Calculated properties

crystal & method & alloy formation energy referenced to the Fd-3m phases of germanium and silicon [meV atom⁻¹] \\
\hline
zinc blende Si0.5Ge0.5 & GFN1-xTB (tight binding) & -50.24 \\